{"compound": "orthorhombic SnHfSe4", "space_group": "Cmmm", "method": "MACE-MPA-0 (machine-learned potential)", "atomic volume [A^3/atom]": 27.1}
{"compound": "monoclinic HfV3O8", "space_group": "P2/m", "method": "PBE", "remark": "doubtful", "largest single-site spin moment (m_max) [μB]": 1.208}
{"compound": "orthorhombic lead scandium niobate", "space_group": "Amm2", "method": "SevenNet-l3i5+D3(BJ) (machine-learned potential)", "bulk elastic modulus [GPa]": 105}
{"compound": "monoclinic ordered Ga0.5Sc0.5N", "space_group": "C2/m", "method": "PBEsol", "ρ [g/cm3]": 5.721, "average distance from each atom to its closest neighbor [angstrom]": 2.131, "lattice parameter a [angstrom]": 10.21, "unit-cell edge length b [angstrom]": 3.084, "lattice parameter c [angstrom]": 5.328, "interaxial angle β in the conventional cell [°]": 98.88}
{"compound": "monoclinic ordered Cd0.75Zn0.25Te", "space_group": "Cm", "system": "under biaxial strain of -1.5% in the (001) plane", "method": "r2SCAN", "lattice parameter a [angstrom]": 16.64, "unit-cell edge length b [angstrom]": 4.480, "lattice parameter c [angstrom]": 7.941, "ρ [g/cm3]": 5.734, "average distance from each atom to its closest neighbor [angstrom]": 2.735, "distance from cadmium to the closest atom in its first coordination shell [angstrom]": 2.796}
{"compound": "Sc2InN3", "space_group": "I4/mmm", "system": "+1.5% uniaxial strain along [110]", "method": "r2SCAN", "atomic volume [A^3/atom]": 12.0}
{"compound": "hexagonal Ta2V3Si", "space_group": "P6_3/mmc", "method": "MS2", "remark": "doubtful: it includes the strain energy of another functional's geometry", "ΔEf [eV/atom]": -0.31}
{"compound": "monoclinic ordered Si1.5Ge1.5N4", "space_group": "C2", "method": "PET-MAD-S 1.6 (machine-learned potential)", "elastic Debye temperature θD [K]": 804.6}
{"compound": "CdHgZnS3", "space_group": "P3m1", "method": "PBE0@PBE", "theoretical Eg [eV]": 2.08}
{"compound": "ZrPtSe2Te2", "system": "sheet", "method": "HSE06@PBE", "remark": "doubtful", "CBM depth below vacuum [eV]": 4.39}
{"compound": "monoclinic La3Al3N2O6", "space_group": "Cm", "method": "MACE-MPA-0 (machine-learned potential)", "min. optical phonon freq. at Γ (imag. as negative) [cm⁻¹]": -92.04}
{"compound": "rhombohedral ordered Sn0.4Ge0.2Si0.4", "space_group": "R3m", "method": "MACE-MPA-0 (machine-learned potential)", "ΔEf [eV/atom]": 0.15}